Within DFT-r2SCAN, Zn impurity in the Σ27 (115)/[1-10] symmetrical tilt grain boundary of fcc Cu (substituting on the most compressed Cu site, one solute atom per 1.00 nm²) (remark: this method missed its lab check) is found to have a solute binding energy relative to a substitutional site in bulk Cu, negative if bound of 0.06 eV.